Simulation summary

Calculations on the titanium gallium carbide Ti₃GaC in Pm3̄m, No. 221 with DFT-PBEsol yield a net magnetic moment μ of 0.00 μ_B/atom.
Calculations on Pb₆GeO₈ in F4̄3m, No. 216 with r²SCAN+rVV10 yield a net magnetic moment μ of 0.00 μ_B/atom.
With r²SCAN+rVV10, we obtain for the lanthanum scandium oxide La₃ScO₆ in R3̄, No. 148 a net magnetic moment μ of 0.00 μ_B/atom.
With DFT-r2SCAN, we obtain for Lu₁₆V₁₅O₆₀(AsO₄) in I4̄m2, No. 119 a net magnetic moment μ of 0.00 μ_B/atom.
With r²SCANh, we obtain for YAsS in Pnma, No. 62 a net magnetic moment μ of 0.00 μ_B/atom.
Calculations on CaPb₂TeO₆ in R3̄, No. 148 with r²SCAN+rVV10 yield a net magnetic moment μ of 0.00 μ_B/atom.
With HSE06+D3, we obtain for ordered AgGaTe₀.₅Se₁.₅ in C2, No. 5 a net magnetic moment μ of 0.00 μ_B/atom.
With DFT-r2SCAN, we obtain for the potassium palladium carbide K₂PdC₂ in P3̄m1, No. 164 a net magnetic moment μ of 0.00 μ_B/atom.
With DFT-r2SCAN, we obtain for the vanadium iron silicide V₆FeSi in Pm3̄, No. 200 a net magnetic moment μ of 0.00 μ_B/atom.
With DFT-r2SCAN, we obtain for MnIr₂Al₄ intermetallic in R3̄m, No. 166 a net magnetic moment μ of 0.48 μ_B/atom.
Calculations on the silver bismuth bromide AgBiBr₄ in P2/c, No. 13 with r²SCAN+rVV10 yield a net magnetic moment μ of 0.00 μ_B/atom.
Calculations on the titanium niobium chromium antimonide Ti₈Nb₂CrSb₅ in I422, No. 97 with DFT-r2SCAN yield a net magnetic moment μ of 0.00 μ_B/atom.
Calculations on TaPd intermetallic in P4/nmm, No. 129 with DFT-PBEsol yield a net magnetic moment μ of 0.00 μ_B/atom.
Calculations on pyrite-type tin(IV) oxide in Pa3̄, No. 205 with DFT-HSE06 yield a net magnetic moment μ of 0.00 μ_B/atom.
Calculations on Mg3Pt5 in Cmmm with DFT-r2SCAN yield a net magnetic moment μ of 0.00 μ_B/atom.
With DFT-r2SCAN, we obtain for the scandium niobium germanide ScNbGe in I4/mmm, No. 139 a net magnetic moment μ of 0.00 μ_B/atom.
Calculations on the barium copper molybdenum oxide Ba₂₄CuMo₇O₄₈ in P1, No. 1 with DFT-r2SCAN (remark: the magnetic order is undecided) yield a net magnetic moment μ of 0.01 μ_B/atom.
With r²SCAN+rVV10, we obtain for the tin tantalum selenide SnTaSe₂ in P6̄m2, No. 187 a net magnetic moment μ of 0.00 μ_B/atom.
With DFT-r2SCAN, we obtain for the hafnium nitride Hf₅N₄ in C2/m, No. 12 a net magnetic moment μ of 0.00 μ_B/atom.
With DFT-r2SCAN, we obtain for the lithium barium phosphide LiBaP in P6₃/mmc, No. 194 a net magnetic moment μ of 0.00 μ_B/atom.
Calculations on Ag₂HgGeS₄ in Pc, No. 7 with DFT-HSE06 yield a net magnetic moment μ of 0.00 μ_B/atom.
Calculations on potassium metathiosilicate in C2/m, No. 12 with DFT-HSE06 yield a net magnetic moment μ of 0.00 μ_B/atom.
Calculations on Lu₂Te₄O₁₁ in C2/c, No. 15 with DFT-HSE06 yield a net magnetic moment μ of 0.00 μ_B/atom.
Calculations on LiLa8Ag7O16 in P-1 with r²SCANh yield a net magnetic moment μ of 0.00 μ_B/atom.
With DFT-r2SCAN, we obtain for the calcium bismuth aluminum oxide Ca₁₆BiAl₂₃O₅₂ in I4̄, No. 82 a net magnetic moment μ of 0.00 μ_B/atom.
With r²SCAN0, we obtain for the barium calcium tin oxide Ba₉Ca₁₇SnO₂₇ in P3m1, No. 156 a net magnetic moment μ of 0.00 μ_B/atom.
Calculations on Hg₆Tl intermetallic in R3̄, No. 148 with r²SCAN+rVV10 yield a net magnetic moment μ of 0.00 μ_B/atom.
Calculations on Fe7Ga in P4/mmm with DFT-r2SCAN yield a net magnetic moment μ of 2.24 μ_B/atom.
With r²SCAN+D4, we obtain for Sb₂AsSe in Cm, No. 8 a net magnetic moment μ of 0.00 μ_B/atom.
Calculations on indium monobismuthide in P4/nmm, No. 129 with r²SCAN+rVV10 yield a net magnetic moment μ of 0.00 μ_B/atom.
Calculations on In₃₂PoSe₃₂S₁₅ in Imm2, No. 44 with HSEsol yield a net magnetic moment μ of 0.00 μ_B/atom.
Calculations on the mercury beryllium sulfide Hg₃BeS₄ in I4̄2m, No. 121 with DFT-PBEsol yield a net magnetic moment μ of 0.00 μ_B/atom.